DFT results

antiperovskite Ni3ZnC, Li_Zn, on 1 of 8 sublattice sites / LDA (remark: doubtful: it includes the strain energy of another functional's geometry) / energy of substitution: -0.30 eV
(11-20) CaY3 surface (P-6m2), 7.2 Å thick film / HISS / work function φ: 2.88 eV
ScPoBr (Pmmn), 2D sheet, 1-layer slab / rVV10 / formation enthalpy: -1.29 eV per atom
MgScS2 (R-3m), S_i⁰, vs. pure elements, 28 atoms/cell / HSE06 (remark: doubtful: it includes the strain energy of another functional's geometry) / formation enthalpy: 1.34 eV
(010) In3AlN2As2 surface (Cm), 9.1 Å thick film / r²SCAN+rVV10 / E_vac − E_CBM: 4.69 eV
In3Ga3N4As2 (P3m1) / HSE06 / density of electronic states g(E) within roughly 0.4 eV on either side of the Fermi level: 0.093 states/eV per atom
(010) MoRuAl4 surface (Cmmm), 8.5 Å thick film / vdW-DF-cx / density of electronic states g(E) within roughly 0.2 eV on either side of the Fermi level: 0.275 states/eV per atom
La2RuPd (Fm-3m), Va_Ru⁰, cell size N_atoms = 32 / WC / density of electronic states g(E) within roughly 0.4 eV on either side of the Fermi level: 0.608 states/eV per atom
VPd2 (Immm), (100) surface, 9.4 Å film / HISS / calculated E_g: 0.00 eV
(010) MgLa2Co2 surface (Immm), 11.4 Å thick film / AM05 (remark: doubtful: it includes the strain energy of another functional's geometry) / specific surface energy: 1.12 J/m²
LiC2HO2 (P-1), (010) surface, 9.4 Å film / PBEsol / E_vac − E_CBM: 3.34 eV
Al2Ga3P2As3 (Cm) / PET-OMAD-S+D3(BJ) (machine-learned potential) / volume per atom: 21.1 Å³/atom
CuBiO3, slab model of the (100) surface, slab thickness of about 10 Å, indexed in the ordered cell, Bi atoms nearest the surface replaced with Sb / HSE06 / work function φ: 6.12 eV
Cs4HBr3 (Cmmm) / SOGGA / mean clamped-ion dielectric constant: 2.662 / direction-averaged n(0): 1.631
Y5TiN6 (C2/m), S_N (site 1 of 2), on 1 of 18 sublattice sites / r²SCAN+D3(BJ) / density of electronic states g(E) within roughly 0.4 eV on either side of the Fermi level: 0.209 states/eV per atom
Zr4NiAg (P4/mcc), (101) surface, 4.1 Å film / r2SCAN / average nearest-neighbor distance ⟨d_NN⟩: 2.624 Å / film thickness measured between the outermost atomic centers: 2.651 Å / minimum interatomic distance: 2.429 Å
(11-20) V2IrC surface (R3m), 7.1 Å thick film / HSE06 (remark: doubtful: it includes the strain energy of another functional's geometry) / specific surface energy: 3.41 J/m²
La2IrAu3Ga4 (C222), Pt_Au (5-fold site), on 1 of 9 sublattice sites / BEEF-vdW (remark: doubtful: it includes the strain energy of another functional's geometry) / energy of substitution: -0.94 eV
(11-20) CsO3Br surface (R3m), 16.1 Å thick film / MS1 / E_vac − E_CBM: 1.58 eV
Cr8N (P42/mnm), (100) surface, 8.2 Å film / LDA / density of electronic states g(E) within roughly 0.2 eV on either side of the Fermi level: 1.088 states/eV per atom
ScHfIrCo (F-43m) / HSE06 (remark: doubtful: it includes the strain energy of another functional's geometry) / formation enthalpy: -0.96 eV per atom
MoCo3Ni4 (I4/mmm) / LDA / density of electronic states g(E) within roughly 0.2 eV on either side of the Fermi level: 1.250 states/eV per atom / spin polarization ratio near the Fermi energy: -36.42 % / maximum atom-resolved spin moment: 1.638 Bohr magnetons
strontium hafnate (Cmcm), Ba_Sr (8-fold site), on 1 of 8 sublattice sites / HSE06 / energy of substitution: 0.11 eV
Pb6SeS5 (P-62m) / PBEsol / volume per atom: 26.5 Å³/atom